At the DFT-r2SCAN level, Y2TaMnSi2 in P-4m2 shows a bare conduction-electron plasma energy Ep of 2.25 eV, a minimum Drude plasma frequency over polarization directions of 2.11 eV, a lowest volume plasmon energy Ep of 16.19 eV, a solar absorptance of an opaque sample of 51 %, a daylight transmittance of a 10 nm film of 30 % and a spectral width of the indefinite-permittivity range of 0.00 eV.

According to DFT-r2SCAN, MoVP2 in Imm2 has a bare conduction-electron plasma energy Ep of 4.04 eV, a minimum Drude plasma frequency over polarization directions of 3.80 eV, a lowest volume plasmon energy Ep of 22.07 eV, a solar absorptance of an opaque sample of 49 %, a daylight transmittance of a 10 nm film of 21 % and a spectral width of the indefinite-permittivity range of 0.00 eV.

According to DFT-r2SCAN, InV2Ti2 in I4/mmm has a bare conduction-electron plasma energy Ep of 2.44 eV, a minimum Drude plasma frequency over polarization directions of 0.54 eV, a lowest volume plasmon energy Ep of 14.33 eV, a solar absorptance of an opaque sample of 45 %, a daylight transmittance of a 10 nm film of 19 % and a spectral width of the indefinite-permittivity range of 0.00 eV.

According to DFT-r2SCAN, AlCuV4C2 in P-6m2 has a bare conduction-electron plasma energy Ep of 2.95 eV, a minimum Drude plasma frequency over polarization directions of 2.04 eV, a lowest volume plasmon energy Ep of 13.46 eV, a −Re(ε)/Im(ε) at a wavelength of 633 nm of 0.03, a solar absorptance of an opaque sample of 44 % and a daylight transmittance of a 10 nm film of 25 %.

According to DFT-r2SCAN, RuNi5Sc6 in Cmmm has a bare conduction-electron plasma energy Ep of 5.02 eV, a minimum Drude plasma frequency over polarization directions of 4.52 eV, a lowest volume plasmon energy Ep of 13.33 eV, a −Re(ε)/Im(ε) at a wavelength of 633 nm of 0.15, a solar absorptance of an opaque sample of 41 % and a daylight transmittance of a 10 nm film of 47 %.

At the DFT-r2SCAN level, Pt2CsB2 in C2/m shows a bare conduction-electron plasma energy Ep of 3.18 eV, a minimum Drude plasma frequency over polarization directions of 0.54 eV, a lowest volume plasmon energy Ep of 1.37 eV, an interband transition threshold of 2.60 eV, an energy width of the transparent range above the plasmon of 1.23 eV and a solar absorptance of an opaque sample of 70 %.

According to DFT-r2SCAN, Y2SiSe in I41/amd has a bare conduction-electron plasma energy Ep of 1.84 eV, a lowest volume plasmon energy Ep of 15.67 eV, a solar absorptance of an opaque sample of 60 %, a daylight transmittance of a 10 nm film of 43 %, a spectral width of the indefinite-permittivity range of 0.00 eV and an average interband contribution to Im(ε) in the 800–2500 nm range of 15.

According to DFT-r2SCAN, Fe3Co4Pt in P4/mmm has a bare conduction-electron plasma energy Ep of 6.01 eV, a minimum Drude plasma frequency over polarization directions of 5.95 eV, a lowest volume plasmon energy Ep of 14.55 eV, a −Re(ε)/Im(ε) at a wavelength of 633 nm of 0.25, a solar absorptance of an opaque sample of 35 % and a daylight transmittance of a 10 nm film of 21 %.

At the r2SCAN+rVV10 level, InSnSe2 in I4mm shows a bare conduction-electron plasma energy Ep of 3.87 eV, a minimum Drude plasma frequency over polarization directions of 2.97 eV, a lowest volume plasmon energy Ep of 0.87 eV, an interband transition threshold of 0.90 eV, an energy width of the transparent range above the plasmon of 0.03 eV and a solar absorptance of an opaque sample of 51 %.

According to r2SCAN+rVV10, AuCuBa2N in P4/mmm has a bare conduction-electron plasma energy Ep of 3.89 eV, a minimum Drude plasma frequency over polarization directions of 3.52 eV, a lowest volume plasmon energy Ep of 2.68 eV, an energy width of the transparent range above the plasmon of 0.00 eV, a −Re(ε)/Im(ε) at a wavelength of 633 nm of 0.24 and a solar absorptance of an opaque sample of 56 %.

According to DFT-r2SCAN, Sc8AsSe4S3 in R-3m has a bare conduction-electron plasma energy Ep of 3.65 eV, a minimum Drude plasma frequency over polarization directions of 2.88 eV, a lowest volume plasmon energy Ep of 18.75 eV, a −Re(ε)/Im(ε) at a wavelength of 633 nm of 0.71, a solar absorptance of an opaque sample of 47 % and a daylight transmittance of a 10 nm film of 69 %.

According to DFT-r2SCAN, GaCuIr2 in Fm-3m has a bare conduction-electron plasma energy Ep of 6.44 eV, a lowest volume plasmon energy Ep of 20.48 eV, a solar absorptance of an opaque sample of 38 %, a daylight transmittance of a 10 nm film of 29 % and an average interband contribution to Im(ε) in the 800–2500 nm range of 26.

According to DFT-r2SCAN, PtLa2Si in P21/m has a bare conduction-electron plasma energy Ep of 2.44 eV, a minimum Drude plasma frequency over polarization directions of 2.18 eV, a lowest volume plasmon energy Ep of 12.82 eV, a solar absorptance of an opaque sample of 49 %, a daylight transmittance of a 10 nm film of 31 % and a spectral width of the indefinite-permittivity range of 0.00 eV.

At the DFT-r2SCAN level, CuNi2Hf in Pmmn shows a bare conduction-electron plasma energy Ep of 4.50 eV, a minimum Drude plasma frequency over polarization directions of 3.33 eV, a lowest volume plasmon energy Ep of 15.10 eV, a solar absorptance of an opaque sample of 42 %, a daylight transmittance of a 10 nm film of 21 % and a spectral width of the indefinite-permittivity range of 0.00 eV.

According to DFT-r2SCAN, BaAuSn2 in Cmcm has a bare conduction-electron plasma energy Ep of 3.97 eV, a minimum Drude plasma frequency over polarization directions of 2.29 eV, a lowest volume plasmon energy Ep of 11.00 eV, a solar absorptance of an opaque sample of 46 %, a daylight transmittance of a 10 nm film of 29 % and a spectral width of the indefinite-permittivity range of 0.00 eV.

At the r2SCAN+rVV10 level, KCuScSe3 in P21/m shows a bare conduction-electron plasma energy Ep of 1.98 eV, a minimum Drude plasma frequency over polarization directions of 0.26 eV, a lowest volume plasmon energy Ep of 15.04 eV, a solar absorptance of an opaque sample of 74 %, a daylight transmittance of a 10 nm film of 76 % and a spectral width of the indefinite-permittivity range of 0.84 eV.

According to DFT-r2SCAN, MgCu2-type Al2Dy has a bare conduction-electron plasma energy Ep of 3.71 eV, a lowest volume plasmon energy Ep of 14.78 eV, a solar absorptance of an opaque sample of 41 %, a daylight transmittance of a 10 nm film of 14 % and an average interband contribution to Im(ε) in the 800–2500 nm range of 33.

According to DFT-r2SCAN, Ca3Ag8Ga3 in Immm has a bare conduction-electron plasma energy Ep of 4.72 eV, a minimum Drude plasma frequency over polarization directions of 4.06 eV, a lowest volume plasmon energy Ep of 9.26 eV, a −Re(ε)/Im(ε) at a wavelength of 633 nm of 1.4, a solar absorptance of an opaque sample of 23 % and a daylight transmittance of a 10 nm film of 33 %.

According to DFT-r2SCAN, Pd4Sc5Ge6 in Immm has a bare conduction-electron plasma energy Ep of 2.18 eV, a minimum Drude plasma frequency over polarization directions of 1.67 eV, a lowest volume plasmon energy Ep of 16.52 eV, a solar absorptance of an opaque sample of 50 %, a daylight transmittance of a 10 nm film of 21 % and a spectral width of the indefinite-permittivity range of 0.00 eV.

At the DFT-r2SCAN level, BaAu3In3 in Pmmn shows a bare conduction-electron plasma energy Ep of 4.40 eV, a minimum Drude plasma frequency over polarization directions of 3.89 eV, a lowest volume plasmon energy Ep of 10.66 eV, a −Re(ε)/Im(ε) at a wavelength of 633 nm of 0.64, a solar absorptance of an opaque sample of 32 % and a daylight transmittance of a 10 nm film of 28 %.

At the DFT-r2SCAN level, GaRuCoGe in F-43m shows a bare conduction-electron plasma energy Ep of 4.79 eV, a lowest volume plasmon energy Ep of 20.36 eV, a solar absorptance of an opaque sample of 44 %, a daylight transmittance of a 10 nm film of 25 % and an average interband contribution to Im(ε) in the 800–2500 nm range of 27.

At the DFT-r2SCAN level, AuCuZr6 in Pm-3 shows a bare conduction-electron plasma energy Ep of 3.89 eV, a lowest volume plasmon energy Ep of 15.80 eV, a −Re(ε)/Im(ε) at a wavelength of 633 nm of 0.50, a solar absorptance of an opaque sample of 33 %, a daylight transmittance of a 10 nm film of 20 % and an average interband contribution to Im(ε) in the 800–2500 nm range of 47.

According to DFT-r2SCAN, In6Sc5La in Immm has a bare conduction-electron plasma energy Ep of 3.01 eV, a minimum Drude plasma frequency over polarization directions of 2.85 eV, a lowest volume plasmon energy Ep of 12.43 eV, a −Re(ε)/Im(ε) at a wavelength of 633 nm of 0.11, a solar absorptance of an opaque sample of 41 % and a daylight transmittance of a 10 nm film of 21 %.

At the DFT-r2SCAN level, Al3La5Sr in P63/mcm shows a bare conduction-electron plasma energy Ep of 2.33 eV, a minimum Drude plasma frequency over polarization directions of 1.98 eV, a lowest volume plasmon energy Ep of 11.63 eV, a −Re(ε)/Im(ε) at a wavelength of 633 nm of 0.34, a solar absorptance of an opaque sample of 40 % and a daylight transmittance of a 10 nm film of 23 %.

At the DFT-r2SCAN level, Zn2Rh3Fe in P4/mmm shows a bare conduction-electron plasma energy Ep of 5.14 eV, a minimum Drude plasma frequency over polarization directions of 2.99 eV, a lowest volume plasmon energy Ep of 19.01 eV, a −Re(ε)/Im(ε) at a wavelength of 633 nm of 0.01, a solar absorptance of an opaque sample of 39 % and a daylight transmittance of a 10 nm film of 20 %.

According to DFT-r2SCAN, Ag3Sn in Imm2 has a bare conduction-electron plasma energy Ep of 7.22 eV, a minimum Drude plasma frequency over polarization directions of 6.97 eV, a −Re(ε)/Im(ε) at a wavelength of 633 nm of 1.0, a solar absorptance of an opaque sample of 23 %, a daylight transmittance of a 10 nm film of 24 % and an average interband contribution to Im(ε) in the 800–2500 nm range of 38.

According to DFT-r2SCAN, Hf2ZrCo in P4/mmm has a bare conduction-electron plasma energy Ep of 4.27 eV, a minimum Drude plasma frequency over polarization directions of 3.84 eV, a lowest volume plasmon energy Ep of 9.38 eV, a −Re(ε)/Im(ε) at a wavelength of 633 nm of 0.06, a solar absorptance of an opaque sample of 41 % and a daylight transmittance of a 10 nm film of 23 %.

According to DFT-r2SCAN, Au4Mg2LaCa in P4/mmm has a bare conduction-electron plasma energy Ep of 5.58 eV, a minimum Drude plasma frequency over polarization directions of 5.52 eV, a lowest volume plasmon energy Ep of 11.37 eV, a −Re(ε)/Im(ε) at a wavelength of 633 nm of 1.4, a solar absorptance of an opaque sample of 27 % and a daylight transmittance of a 10 nm film of 46 %.

At the DFT-r2SCAN level, Cu5Pt6Rh in Immm shows a bare conduction-electron plasma energy Ep of 3.62 eV, a minimum Drude plasma frequency over polarization directions of 3.42 eV, a −Re(ε)/Im(ε) at a wavelength of 633 nm of 0.83, a solar absorptance of an opaque sample of 26 %, a daylight transmittance of a 10 nm film of 21 % and a spectral width of the indefinite-permittivity range of 0.00 eV.

At the DFT-r2SCAN level, BiCuMg in P63mc shows a bare conduction-electron plasma energy Ep of 2.98 eV, a minimum Drude plasma frequency over polarization directions of 2.90 eV, a lowest volume plasmon energy Ep of 13.55 eV, a solar absorptance of an opaque sample of 46 %, a daylight transmittance of a 10 nm film of 10 % and a spectral width of the indefinite-permittivity range of 0.00 eV.

At the DFT-r2SCAN level, Ga3V2Ti2 in Cmmm shows a bare conduction-electron plasma energy Ep of 3.87 eV, a minimum Drude plasma frequency over polarization directions of 2.98 eV, a lowest volume plasmon energy Ep of 16.35 eV, a solar absorptance of an opaque sample of 43 %, a daylight transmittance of a 10 nm film of 21 % and a spectral width of the indefinite-permittivity range of 0.00 eV.

At the DFT-r2SCAN level, Co2GdB2 in I4/mmm shows a bare conduction-electron plasma energy Ep of 4.24 eV, a minimum Drude plasma frequency over polarization directions of 3.74 eV, a lowest volume plasmon energy Ep of 14.41 eV, a solar absorptance of an opaque sample of 48 %, a daylight transmittance of a 10 nm film of 31 % and a spectral width of the indefinite-permittivity range of 0.00 eV.